Calculations on Ca1 Na4 Pd15 (P4/mmm, No. 123) with BEEF-vdW yield a calculated band gap E_g of 0.00 eV.

Calculations on As1 O4 Sb1 (Pnma, No. 62) with r2SCAN yield a heat of formation of -1.36 eV/atom.

With r2SCAN+rVV10, we obtain for Na3Li(C2O4)2 (P-1) a heat of formation of -1.68 eV/atom.

With r2SCAN, we obtain for a (1 1 1)-oriented Al1 O6 Sc3 surface (Ia-3, No. 206) an E_vac − E_VBM of 6.37 eV.

With r2SCAN, we obtain for Cd4 N1 Ti2 (P-3m1, No. 164) a shear modulus of 57 GPa and an E of 144 GPa.

Calculations on Ga1 O8 Ti3 (C2/m, No. 12) with r2SCAN+U yield a bulk elastic modulus of 212 GPa.

Calculations on silicon sesquioxide (R-3c, No. 167) with r2SCAN yield a self-trapping energy for holes of 0.09 eV and a depth of the hole polaron level of 1.53 eV.

With r2SCAN+rVV10, we obtain for Cs1 N3 O2 Sc4 (R-3m, No. 166) a bulk elastic modulus of 158 GPa.

With the study of a defect in HSE06 (with r2SCAN+rVV10's lattice and size correction), we obtain for a tellurium vacancy in ordered Ga0.5Al1.5Te3 (P1, No. 1) a defect acceptor charge transition level (CTL) relative to E_V from the HSE06 hybrid functional of 1.46 eV and a ΔE between deepest V_anion level and nearest band edge (HSE06) of 0.34 eV.

Calculations on S1 Se1 Ta1 (C2, No. 5) with r2SCAN+rVV10 yield a sliding barrier ΔE_slide of 0.27 meV/Å^2 and an energy barrier for interlayer sliding at the more resistant gap if two exist of 0.28 meV/Å^2.

Calculations on Cu3 K1 Na2 P2 (R-3m, No. 166) with r2SCAN yield a shear modulus of 25 GPa and an E of 61 GPa.

With r2SCAN+D4, we obtain for H1 O3 Te1 (Pna2_1, No. 33) a heat of formation of -1.07 eV/atom.